Simulation summary

r²SCAN run on CaMg5Au2 (Immm) finished: maximum ρλ over the transport axes = 13.6 ×10⁻¹⁶ Ω m²
r2SCAN+U+rVV10 run on Sn2WF8 (C2/m) finished: in-plane electron effective mass = 42 m0, me* (DOS) = 10 m0, NC (300 K) = 8.2e+20 cm^-3, ΔE to next CB (same spin) = 1.26 eV, exchange splitting between the conduction band minima of the two spin channels = 0.91 eV, mh* = 6.1 m0
HSE run on Na4NiSeO6 (C2) finished: calculated band-gap energy = 3.33 eV
r²SCAN run on ordered In0.75Ga0.25 (Pmmn) finished: nearest-neighbour bond length d(In–Ga) = 2.95 Å
r²SCAN run on VPt6Sn (P4/mmm) finished: maximum ρλ over the transport axes = 37.8 ×10⁻¹⁶ Ω m²
r2SCAN+rVV10 run on C28H22N4O2 (P-1) finished: nearest-neighbour bond length d(H–N) = 1.03 Å, nearest-neighbour bond length d(C–H) = 1.08 Å, nearest-neighbour bond length d(C–O) = 1.23 Å, nearest-neighbour bond length d(C–N) = 1.29 Å, first-neighbor distance r(C–C) = 1.38 Å
r²SCAN run on Y3Mg3AgAl2 (P-62m) finished: maximum ρλ over the transport axes = 72.0 ×10⁻¹⁶ Ω m²
r2SCAN+rVV10 run on BaGaAlTe4 (P4/nbm) finished: bulk modulus B = 26 GPa